First-principles data

Formula  System  Method  Remark  Result
gaseous Nb(NtBu)F  name: (tert-butylimido)fluoroniobium  ωB97X-D3(BJ)  -  Hirshfeld charge on the Nb atom 0.59 e; Hirshfeld charge on the tert-butylimido ligand -0.27 e; Hirshfeld charge on the F atom -0.32 e; Hirshfeld spin population on the Nb atom 1.98; Hirshfeld spin population on the tert-butylimido ligand -0.02; Hirshfeld spin population on the F atom 0.04
gaseous NbS⁻  triplet, anion of: niobium monosulfide  ωB97X-D3(BJ)  a ground state's spin is unsure  Hirshfeld charge on the Nb atom -0.42 e; Hirshfeld charge on the S atom -0.58 e; Hirshfeld spin population on the Nb atom 2.06; Hirshfeld spin population on the S atom -0.06
gaseous NbCl4⁺  singlet, cation of: niobium tetrachloride  ωB97X-D3(BJ)  -  Hirshfeld charge on the Nb atom 0.87 e; Hirshfeld charge on each Cl atom 0.03 e
gaseous NbF4  name: niobium tetrafluoride  ωB97X-D3(BJ)  -  Hirshfeld charge on the Nb atom 1.03 e; Hirshfeld charge on each F atom -0.26 e; Hirshfeld spin population on the Nb atom 0.85; Hirshfeld spin population on each F atom 0.04
gaseous Nb(SH)  name: (sulfanyl)niobium  ωB97X-D3(BJ)  -  Hirshfeld charge on the Nb atom 0.23 e; Hirshfeld charge on the sulfanyl ligand -0.23 e; Hirshfeld spin population on the Nb atom 3.90; Hirshfeld spin population on the sulfanyl ligand 0.09